Calculated properties

N on O's site in amorphous In-Ga-Zn oxide (In:Ga:Zn = 4:1:1), at an O site originally bonded to In at 2.08 Å, In at 2.12 Å, In at 2.13 Å / r²SCAN (remark: a learned potential made the glass; not checked against measurements, and a related check on crystals missed; a single hole may be bound too weakly; one site in one model; in a larger cell the conduction band may take its electrons) / (0/−) acceptor level below the conduction band -0.60 eV / (0/−) acceptor level above the valence band 1.65 eV